Simulation summary

sodium thallium gadolinium chloride (Na₂TlGdCl₆) (P2₁, #4), (001) slab
functional: DFT-r2SCAN
surface energy per unit area: 0.18 J m-2

Sr2CdP2 (Cmc21)
functional: r2SCAN+rVV10
mass per unit volume: 4.35 g/cm^3
energy above the convex hull of competing phases: -66 meV/atom
cohesive energy E_c: 3.56 eV/atom